Simulation summary

Crystal & Space group & Theory & Result \\
\hline
Sr2Ga2Te5 & C2/c & the learned potential PET-MAD, at its own relaxed structure and not DFT's & volume in a learned potential, at its own relaxed structure 36.20 Å³ per atom; formation energy in a learned potential, at its own relaxed structures -1.085 eV per atom; energy above rivals in a learned potential, at its own relaxed structures 83 meV per atom \\
RuO2 & Pbcn & r²SCAN & shear modulus 99 GPa; Young's modulus 262 GPa \\
monoclinic Ta$_{2}$HfO$_{7}$ & C2/c & r²SCAN & density 8.89 g/cm³; energy above competing phases 11 meV/atom; cohesive energy 7.51 eV/atom \\
monoclinic AgTa$_{3}$Si & Cm & r²SCAN & density 13.37 g/cm³; energy above competing phases 88 meV/atom; cohesive energy 6.58 eV/atom \\